{"compound": "SnPdF6", "space_group": "R-3m", "method": "PET-MAD-S 1.6 (machine-learned potential)", "lowest ω_opt(Γ) (< 0 if imaginary) [cm^-1]": -90.87}
{"compound": "MoNbS4", "space_group": "R3m", "system": "under an applied pressure of 3 GPa", "method": "GFN1-xTB (tight binding)", "volume per atom [Å^3/atom]": 16}
{"compound": "CuPdCr2", "space_group": "P4/mmm", "method": "GGA-PBEsol", "total magnetic moment per atom [Bohr magnetons per atom]": 0.0}
{"compound": "SiSeS", "space_group": "P2/m", "method": "HSE", "calculated electronic band gap [eV]": 0.9}
{"compound": "Ag3Sr", "space_group": "Pmmn", "method": "MACE-MPA-0 (machine-learned potential)", "remark": "without LO-TO splitting", "highest phonon wavenumber at q = 0 (without LO–TO splitting) [cm^-1]": 143}
{"compound": "Ga3In3Sb5As", "space_group": "Pm", "method": "r²SCAN+D3(BJ)", "remark": "doubtful: the gap is so narrow that the bands may be inverted", "electron effective mass m* [m0]": 0.02}
{"compound": "AlPd3CoNi", "space_group": "P-6m2", "system": "in the NiAuPd3Al lattice", "method": "r²SCAN", "D(E) averaged from about 0.2 eV below to about 0.2 eV above EF [states/eV per atom]": 0.678, "DOS spin polarization near EF [%]": -46.85, "maximum atom-resolved spin moment [μB]": 2.310}
{"compound": "CuTa2", "space_group": "Fmmm", "method": "MACE-MPA-0 (machine-learned potential)", "compression modulus [GPa]": 157}
{"compound": "Y2PdZnO6", "space_group": "R-3", "method": "PBEsol+DMFT", "largest paramagnetic-state d-shell local moment at long times [μB]": 0.033, "largest instantaneous d-shell magnetic moment [μB]": 1.107}
{"compound": "Pt2MoS6", "space_group": "C2/m", "method": "rVV10", "avg. NN distance at the Mo site (6 neighbors) [angstrom]": 2.486}
{"compound": "Ta7W3", "space_group": "C2/m", "method": "PET-MAD-S 1.6 (machine-learned potential)", "remark": "without LO-TO splitting", "highest phonon wavenumber at q = 0 (without LO–TO splitting) [cm^-1]": 162}
{"compound": "TiAg2S3", "space_group": "Cc", "method": "r²SCAN", "calculated smallest valence-to-conduction band gap at the same k-point [eV]": 1.352}
{"compound": "RhCoNi2Cu2", "space_group": "Cm", "method": "HISS", "total magnetic moment per atom [Bohr magnetons per atom]": 0.8}
{"compound": "Pb2Ta", "space_group": "P6222", "method": "r²SCAN", "density ρ [g/cm^3]": 14.31, "average nearest-neighbor distance ⟨dNN⟩ [angstrom]": 2.994, "cell parameter a [angstrom]": 5.614, "cell length c [angstrom]": 7.593, "avg. NN distance at the Pb site (10 neighbors) [angstrom]": 3.150}
{"compound": "Al5Rh3Pt2", "space_group": "P4/mmm", "method": "r²SCAN", "volume per atom [Å^3/atom]": 14}
{"compound": "Ru3Ir2Ni2", "space_group": "R-3m", "system": "+2% biaxial strain in the (10-10) plane, other dimensions held", "method": "HSE", "calculated electronic band gap [eV]": 0.0}
{"compound": "NiCo3", "space_group": "I4/mmm", "method": "MS-B86bl", "D(E) averaged from about 0.2 eV below to about 0.2 eV above EF [states/eV per atom]": 0.768, "DOS spin polarization near EF [%]": -62.03, "maximum atom-resolved spin moment [μB]": 1.884}
{"compound": "SbAlO3", "space_group": "Cm", "system": "in the SbGaO3 lattice", "method": "GGA-PBEsol", "remark": "doubtful: two programs disagree under PBEsol", "mh* (harmonic average over directions) [m0]": 1.354}
{"compound": "FeMn3Y2Si4", "space_group": "P-4m2", "system": "+1.5% shear, axes [001] and [110]", "method": "PET-OMat-S (machine-learned potential)", "strain energy Es [meV per atom]": 0.939, "tangential stress [GPa]": 1.278}
{"compound": "SiH8", "space_group": "I-4m2", "system": "under an applied pressure of 1 GPa", "method": "LDA", "electron effective mass m* [m0]": 0.55}
{"compound": "Mn2FeCo", "space_group": "Amm2", "system": "-1% biaxial strain in the (001) plane", "method": "MEAM (force field)", "strain energy Es [meV per atom]": 1.700, "mean biaxial stress (tension positive) [GPa]": -2.335}
{"compound": "UNi5", "space_group": "F-43m", "system": "+1% biaxial strain in the (001) plane", "method": "B3LYP+SOC", "strain energy Es [meV per atom]": 1.725, "mean biaxial stress (tension positive) [GPa]": 2.131}
{"compound": "Ti2YLiO6", "space_group": "R3", "system": "-0.5% strain applied along the [11-20] axis", "method": "HSE", "calculated electronic band gap [eV]": 4.8}
{"compound": "AmOBr", "system": "sheet, +1.5% biaxial strain in its plane", "method": "PBEsol+U", "electron affinity [eV]": 4.9}